KCuCl2 (I-42d), +1.5% biaxial strain in the (001) plane, other dimensions held by DD-RSH-CAM -> theoretical direct gap Eg,dir 5.240 eV
Zr4SeS (C2/m) by PET-MAD-S 1.6 (machine-learned potential) -> bulk modulus B0 106 GPa
A15 iron (Pm-3n, cubic), +2.4% (001) biaxial strain by DFT-PBEsol (remark: without LO-TO splitting) -> maximum zone-center phonon frequency (no LO-TO splitting) 368 1/cm
In3Hg3As2PSe3 (Cm, monoclinic), +3% (010) biaxial strain by HISS+SOC -> theoretical energy band gap 0.3 eV